Simulation summary

We ran DD-PBE0 on HSE06 geometries on Ta_Hf–H_i in monoclinic HfO2 (charge -1, spin 1/2, about C1 symmetry, nucleus: Ta with 1 H at 1.79 Å and 7 O at 2.07 to 2.31 Å, part of the defect and with the most spin) (remark: transition-metal guests' couplings missed their lab check; the orbital term is left out, and may be large; the isotropic part lacks core polarization) and found that its ¹⁸¹Ta anisotropic hyperfine parameter b (A∥ = a + 2b) is -70.3 MHz.